adsorption structure of SiH4 on bare, non-hydroxylated m-ZrO2(001), 0.93 intact molecules per nm²
functional: RPBE-D3//r2SCAN+rVV10
remark: not checked against measurements; the surface is metastable, as it has a lower form; at best metastable, as a reacted form is lower in r2SCAN+rVV10; a bond of the surface opens
ΔE_ads (negative means binding): -0.93 eV

aniline adsorbed on bare α-quartz SiO2(0001), closed by siloxane bridges, coverage 0.70 per nm², intact
functional: CCSD(T)-corrected RPA+rSE//r2SCAN+rVV10
remark: not checked against measurements
ΔE_ads (negative means binding): -0.43 eV

atomic Cl adsorbed on bare In0.5Ga0.5As(110), coverage 0.69 per nm²
functional: ωB97M-V//r2SCAN+rVV10
remark: the same calculation in r2SCAN+rVV10 missed its lab check; the alloy is an ordered stand-in
ΔE_ads (negative means binding): -2.53 eV
E_ads (vs. ½ Cl2): -1.28 eV

Si(nPr)Cl3 adsorbed on bare W(110), 0.88 intact molecules per nm²
functional: vdW-DF2
remark: the same calculation in r2SCAN+rVV10 missed its lab check; at best metastable, as a reacted form is lower in r2SCAN+rVV10
ΔE_ads (negative means binding): -0.55 eV

Cl on F-saturated Si(100)-2×1 (one F per dimer atom), adsorbate surface density 0.85 × 10¹⁸ m⁻²
functional: RPBE-D3//r2SCAN+rVV10
remark: not checked against measurements; a bond of the surface opens
ΔE_ads (negative means binding): -2.31 eV
E_ads (vs. ½ Cl2): -1.02 eV

atomic O on GaN(0001) with NH2 on 75% and NH3 on 25% of the top Ga atoms, adsorbate surface density 0.95 × 10¹⁸ m⁻²
functional: RPBE-D3//r2SCAN+rVV10
remark: not checked against measurements; the slab has an unscreened polarization field
ΔE_ads (negative means binding): -2.90 eV
E_ads (vs. ½ O2): -0.01 eV

CO2* on CO-precovered Mo(110), 7.1 CO nm⁻², slab area 1.12 × 10⁻¹⁴ cm² per cell
functional: optB88-vdW//rev-vdW-DF2
remark: the same calculation in rev-vdW-DF2 missed its lab check on clean surfaces
binding energy to the surface (negative if bound): -1.06 eV
ΔE_ads relative to the clean surface (positive = weaker adsorption): 0.48 eV

Ni/Si-terminated NiSi(111) with adsorbed CHCNH2
functional: optB88-vdW//rev-vdW-DF2
remark: the same calculation in rev-vdW-DF2 missed its lab check
binding energy to the surface (negative if bound): -3.15 eV
formation energy w.r.t. CH4(g) + NH3(g) + H2(g): 1.88 eV

CoH(PF3)4/CoSi(100) adsorption system (Co/Si-terminated, precovered with 12.8 Si atoms nm⁻²), slab area 1.56 × 10⁻¹⁴ cm² per cell
functional: optB88-vdW//rev-vdW-DF2
remark: the same calculation in rev-vdW-DF2 missed its lab check on clean surfaces
binding energy to the surface (negative if bound): -0.91 eV
ΔE_ads relative to the clean surface (positive = weaker adsorption): 0.04 eV

trisilylamine adsorbed on TiN(111), with a full layer of O in the places of the next N, and H on one O in three, coverage 1.08 per nm², intact
functional: vdW-DF2
remark: not checked against measurements; an idealized termination
ΔE_ads (negative means binding): -0.62 eV

In(NMe2)3 adsorbed on fluorinated bixbyite In2O3(111), with 10.1 F per nm², coverage 0.56 per nm², intact
functional: r2SCAN+rVV10
remark: not checked against measurements; the gap nearly closes, so it's sensitive to the cell and method; one of several forms of this termination; counts from the monomer, though the vapour can be largely dimers; a bond of the surface opens
ΔE_ads (negative means binding): -3.94 eV

atomic Cl on the Si-terminated C54-TiSi2(111) surface precovered with 18.4 Si atoms/nm², slab area 1.36 × 10⁻¹⁴ cm² per cell
functional: rev-vdW-DF2
remark: this method missed its lab check on clean surfaces; the surface itself rearranges; the layer rearranges into a lower form than its reference; an adsorbed state may be short-lived; the layer is metastable
binding energy to the surface (negative if bound): -4.07 eV
ΔE_ads relative to the clean surface (positive = weaker adsorption): -0.78 eV

Ni(EtCp)2 adsorbed on hydroxylated α-Al2O3(0001), with 15.3 bridging OH per nm², 0.73 intact molecules per nm²
functional: ωB97M-V//r2SCAN+rVV10
remark: not checked against measurements
ΔE_ads (negative means binding): -1.10 eV

GeH4 adsorbed on the bare (111) facet of Al, 0.91 intact molecules per nm²
functional: vdW-DF2
remark: the same calculation in r2SCAN+rVV10 missed its lab check
ΔE_ads (negative means binding): -0.20 eV

CH3CH2CH2CH3(ads) on Ir(211)
functional: rev-vdW-DF2
remark: this method missed its lab check
binding energy to the surface (negative if bound): -0.68 eV
E_form using CH4 gas and H2 gas as references: 1.27 eV

H2O adsorbed on AlN(0001), with NH2 on three in four of the top Al atoms and NH3 on the rest, coverage 1.00 per nm², intact
functional: rev-vdW-DF2//r2SCAN+rVV10
remark: not checked against measurements; the slab has an unscreened polarization field
ΔE_ads (negative means binding): -0.31 eV

atomic H adsorbed on β-Si3N4(0001) with 6.0 Si-H and 6.0 NH per nm², coverage 0.67 per nm²
functional: r2SCAN+rVV10
remark: not checked against measurements
ΔE_ads (negative means binding): -0.13 eV
E_ads (vs. ½ H2): 2.20 eV

OH adsorbed on Si0.5Ge0.5(100)-(2×1), with one H on each dimer atom, coverage 0.82 per nm², intact
functional: RPBE-D3//r2SCAN+rVV10
remark: not checked against measurements; one random arrangement of the alloy; a bond of the surface opens
ΔE_ads (negative means binding): -2.69 eV

BuOH adsorbed on bare Ru(0001), 0.99 intact molecules per nm²
functional: vdW-DF2
remark: the same calculation in r2SCAN+rVV10 missed its lab check
ΔE_ads (negative means binding): -0.79 eV

iPrOH adsorbed on bare Cu(111), coverage 1.14 per nm², intact
functional: rev-vdW-DF2
remark: the same calculation in r2SCAN+rVV10 missed its lab check
ΔE_ads (negative means binding): -0.54 eV

AlMe2Cl adsorbed on a free monolayer of MoS2, coverage 0.72 per nm², intact
functional: RPA+rSE@PBEsol//r2SCAN+rVV10
remark: not checked against measurements; counts from the monomer, though the vapour can be largely dimers
ΔE_ads (negative means binding): -0.59 eV

Al(N(CH3)2)F2 on the Al/Rh-terminated RhAl(110) surface
functional: r2SCAN+rVV10//rev-vdW-DF2
remark: the same calculation in rev-vdW-DF2 missed its lab check
binding energy to the surface (negative if bound): -2.71 eV
ΔE_form, energy zero set by solid Al and CH4, NH3, HF and H2 gases: -3.49 eV

SiH3Cl adsorbed at the bare (100) face of cubic TaN, distorted, 0.65 intact molecules per nm²
functional: rev-vdW-DF2
remark: the same calculation in r2SCAN+rVV10 missed its lab check; partly dissociated, with a bond stretched by over 18%; distant slab atoms move, so it may depend on the cell's size; the thin slab distorts; the surface is metastable, as it has a lower form; at best metastable, as a reacted form is lower in r2SCAN+rVV10
ΔE_ads (negative means binding): -1.32 eV

hexafluorobutadiene adsorbed on amorphous HfO2 with 6.7 OH per nm², 0.84 intact molecules per nm²
functional: r2SCAN+rVV10
remark: not checked against measurements; one small patch, and a learned potential made the glass
ΔE_ads (negative means binding): -0.86 eV

CO2 adsorbed on the bare (111) facet of Pt, 0.94 intact molecules per nm²
functional: rev-vdW-DF2
remark: the same calculation in r2SCAN+rVV10 missed its lab check
ΔE_ads (negative means binding): -0.17 eV

C2H4(ads) on Mo5Si3(110) with Si termination
functional: RPBE//rev-vdW-DF2
remark: the same calculation in rev-vdW-DF2 missed its lab check
binding energy to the surface (negative if bound): -0.92 eV
E_form using CH4 gas and H2 gas as references: 1.51 eV

atomic N adsorbed on fluorinated bixbyite Y2O3(111), with 3.1 bridging F per nm², adsorbate surface density 0.52 × 10¹⁸ m⁻²
functional: HSE06-D3//r2SCAN+rVV10
remark: not checked against measurements; a bond of the surface opens
ΔE_ads (negative means binding): -1.90 eV
E_ads (vs. ½ N2): 3.00 eV

atomic F on the bare (001) surface of monoclinic WO3, adsorbate surface density 0.92 × 10¹⁸ m⁻²
functional: HSE06-D3//r2SCAN+rVV10
remark: not checked against measurements; the program warned about an electronic state; a self-trapped state could be lower; the gap nearly closes, so it's sensitive to the cell and method
ΔE_ads (negative means binding): -0.79 eV
E_ads (vs. ½ F2): -0.02 eV

AsH3/hydroxylated anatase TiO2(001), terminal OH density 4.7 nm⁻², 0.78 intact molecules per nm²
functional: RPBE-D3//r2SCAN+rVV10
remark: not checked against measurements; the real surface's reconstruction is left out
ΔE_ads (negative means binding): -0.35 eV

W(CO)6 on Ge(100)-(2×1) with each dimer atom capped by a single Cl, 0.78 intact molecules per nm²
functional: HSE06-D3//r2SCAN+rVV10
remark: not checked against measurements
ΔE_ads (negative means binding): -0.53 eV

BH3(ads) on Rh(111)
functional: rev-vdW-DF2
remark: this method missed its lab check
binding energy to the surface (negative if bound): -2.69 eV

CO adsorbed on Si-terminated CoSi2(111) precovered with 16.1 Si per nm², 1.12 nm² cell
functional: rev-vdW-DF2
remark: this method missed its lab check on clean surfaces
binding energy to the surface (negative if bound): -0.20 eV
ΔE_ads relative to the clean surface (positive = weaker adsorption): 1.33 eV